Task: estimate the r2SCAN + harmonic transition-state theory result for a Ge dangling bond back-bonded to three Si atoms near the SiO₂/relaxed Si₀.₇₅Ge₀.₂₅(001) interface (0.5 Å into the Si0.75Ge0.25 from interface 2, total charge 0, reaction: Ge• + H2O → Ge-OH + H) (remark: one path at one site in one model; the released atom ends up bonded, not free; only H's modes are counted; no tunnelling; not checked against measurements).
Answer: k_r,H/k_r,D at 125 °C 2.2 and k_r,H/k_r,D at 400 °C 1.7